With r2SCAN+rVV10, we obtain for HfGeTi$_2$O$_8$ (space group Pmm2, No. 25) (ε$_{biax}$ = -2% in the (001) plane) a lattice constant a of 3.034 Å, a unit cell dimension b of 3.609 Å, a D$_{calc}$ of 6.066 g/cm^3, an avg. NN distance r$_{NN}$ of 1.870 Å, a minimum distance from Ti to its nearest neighbors of 1.815 Å and a longest center-to-vertex distance in the Ti coordination polyhedron of 1.929 Å. With PBE+D3(BJ), we obtain for ordered Ge$_{0.5}$Si$_{0.5}$C (space group R3m, No. 160) (3 GPa) a lattice constant a of 3.140 Å, a lattice constant c of 16.33 Å, a D$_{calc}$ of 4.457 g/cm^3, an avg. NN distance r$_{NN}$ of 1.899 Å, a minimum distance from Ge to its nearest neighbors of 1.935 Å and a longest center-to-vertex distance in the Ge coordination polyhedron of 1.935 Å. Calculations on SnGe$_2$Si$_3$N$_8$ (space group Pm, No. 6) (ε_[100] = -3%, uniaxial) with GGA-PBEsol yield a lattice constant a of 7.691 Å, a unit cell dimension b of 3.054 Å, a lattice constant c of 8.003 Å, a D$_{calc}$ of 4.610 g/cm^3, an avg. NN distance r$_{NN}$ of 1.772 Å and a minimum distance from Sn to its nearest neighbors of 1.957 Å. Calculations on SiGe (space group P3m1) with GGA-PBEsol yield a lattice constant a of 3.930 Å, a lattice constant c of 9.624 Å, a D$_{calc}$ of 3.897 g/cm^3 and an avg. NN distance r$_{NN}$ of 2.390 Å.